Within r2SCAN, ScPd₅Al₄ (P4/mmm, No. 123) is found to have a lattice parameter a of 3.076 Å, a lattice parameter c of 15.75 Å, a ρ_calc of 7.632 g/cc and an average nearest-neighbor distance of 2.650 Å.